PBEsol run on Y3NiIn3Sn2 (P-62m), (10-10) surface, 6.5 Å film (remark: doubtful) finished: work function Φ = 3.67 eV
r²SCAN run on AlTiZr₂ (Fm-3m), (110)-oriented surface, 9.5 Å film finished: work function Φ = 3.96 eV
r²SCAN run on AlMn₂Ti (Fm-3m), (110)-oriented surface, 6.2 Å film (remark: doubtful) finished: work function Φ = 4.26 eV
SG4 run on CCrMoN (P-3m1), (11-20)-oriented surface, 4.1 Å film finished: work function Φ = 4.17 eV
HSE12 run on VRh3 (P63/mmc), (0001) surface, 10.7 Å film finished: work function Φ = 5.08 eV
WC run on Au₂Mg₂Y (I4/mmm), (100)-oriented surface, 8.1 Å film finished: work function Φ = 3.20 eV
r²SCAN run on CrPdP (P-62m), (10-10) surface, 21.9 Å film finished: work function Φ = 4.36 eV
PBEsol run on In₃NiPd (P-3m1), (11-20)-oriented surface, 4.4 Å film finished: work function Φ = 4.40 eV